DFT results

Q: What does GGA-PBEsol give for Hf substituting for Nb in Ba2FeNbO6 [P4/mmm] (1 in 4) (remark: not the ground state; doubtful)?
A: The substitution energy is -1.34 eV.